DFT results

compound	symmetry	system	method	remark	mean electron effective mass [electron masses]
TaSbO<sub>5</sub>	Pm	(100) in-plane biaxial strain of +1.6%	GGA-PBE	-	0.48
BaSrO2	R-3m	-1.5% biaxial strain in the (0001) plane	PBEsol+D3(BJ)	-	0.50
SnSb<sub>2</sub>Te<sub>4</sub>	-	two-dimensional (2D) nanosheet, in-plane ε<sub>xx</sub> = ε<sub>yy</sub> = +0.75%	DFT-LDA	-	0.09
Sr<sub>2</sub>InVO<sub>6</sub>	Fm-3m	shear strain of +0.75% between the [110] and [001] directions	GGA-PBEsol	doubtful	2.08
InAl<sub>4</sub>P<sub>2</sub>As<sub>3</sub>	R3m	-	LAK	-	0.36
GeSi5N8	Pm	-	GGA-PBEsol	-	0.47
Mo<sub>2</sub>S<sub>3</sub>Se	C2/m	(100) in-plane biaxial strain of +0.8%	GFN1-xTB (tight binding)	-	0.90
AlIn3SbP3	R3m	-	GGA-PBEsol	-	0.07